DFT results

## monoclinic AgBiSe4Sn2 in C2/m, No. 12
HSE results
calculated band gap: 0.3 eV

## Cr2O5 in C2/c
r2SCAN+U results
calculated band gap: 0.0 eV